First-principles data

DFT-PBEsol gives Cu3Al3SiSe8 (P-4) an incompressibility of 59 GPa.
optB88-vdW gives NbAg2Au (I4/mmm) (remark: doubtful: it includes the strain energy of another functional's geometry) an enthalpy of formation of 0.26 eV atom⁻¹.
r2SCAN+D4 predicts that Ag4C2S3O3 (Pm) has an enthalpy of formation of -0.43 eV atom⁻¹.
DFT-r2SCAN gives GeSiO4 (I-4) an enthalpy of formation of -2.40 eV atom⁻¹.